Simulation summary

compound; symmetry; theory; remark; result
C4H10N8O6Sr; P-1, No. 2; r2SCAN+rVV10; -; E_form -0.63 eV atom⁻¹
Fe3Pt5; Cmmm, No. 65; r2SCAN meta-GGA; -; E_form -0.32 eV atom⁻¹
Ba2Ag2SbAs; P-6m2, No. 187; r2SCAN+rVV10; -; "bulk modulus divided by modulus of rigidity 1.57; longitudinal sound velocity 3.74 km s⁻¹; vt 2.19 km s⁻¹; mean sound speed 2.43 km s⁻¹; θD 235 K; κ_min 0.48 W/m·K"
Mo2FeCo3; P63/mmc; r2SCAN meta-GGA; metallic, and in good metals electrons carry most of the heat; "bulk modulus divided by modulus of rigidity 2.28; longitudinal sound velocity 6.11 km s⁻¹; vt 3.21 km s⁻¹; mean sound speed 3.59 km s⁻¹; θD 462 K; κ_min 1.3 W/m·K"
monoclinic Li3V2(PO4)3; -; r2SCAN+U; -; "Curie temperature (Tc) 7.5 K; mean-field ordering temperature 11 K; Curie–Weiss temperature 11 K; magnon bandwidth W 5.2 meV; spin-wave stiffness constant D 11 meV Å²; exchange stiffness 0.08 pJ/m"
Co5MnSe8; F-43m, No. 216; r2SCAN meta-GGA; -; spontaneous magnetization 0.091 T
Mn3TiP6Te2O24; R3, No. 146; r2SCAN+U; -; volume 13.5 Å3/atom
Ru2CuAl3; Cmmm, No. 65; r2SCAN meta-GGA; -; "number of electrons in occupied 4d states per Ru atom 7.7; centroid of the occupied Ru 4d PDOS (EF = 0) -2.77 eV; number of electrons in occupied 3d states per Cu atom 9.7; centroid of the occupied Cu 3d PDOS (EF = 0) -4.06 eV; number of electrons in occupied 3p states per Al atom 2.1; centroid of the occupied Al 3p PDOS (EF = 0) -4.42 eV"
VFe5Al2; I4/mmm, No. 139; r2SCAN meta-GGA; -; DOS(EF) 0.60 per eV per atom
Cu8Se3S3; R-3m, No. 166; r2SCAN meta-GGA; -; E_form -0.16 eV atom⁻¹
Sr5Ge2N6; C2/c, No. 15; r2SCAN meta-GGA; -; "number of electrons in occupied 4s states per Ge atom 0.9; centroid of the occupied Ge 4s PDOS (E_VBM = 0) -9.35 eV; number of electrons in occupied 4p states per Ge atom 1.2; centroid of the occupied Ge 4p PDOS (E_VBM = 0) -3.26 eV; number of electrons in occupied 2p states per N atom 4.6; centroid of the occupied N 2p PDOS (E_VBM = 0) -1.58 eV"
NiP2O7; P-1, No. 2; r2SCAN+U; -; "n-type DOS effective mass 3.7 m₀; conduction band effective density of states Nc at 300 K 1.8e+20 cm^-3; separation between the lowest conduction band and the next one of the same spin 0.02 eV; hole mass 5.6 m₀; hole density-of-states effective mass 3.8 m₀; NV (300 K) 1.9e+20 cm^-3"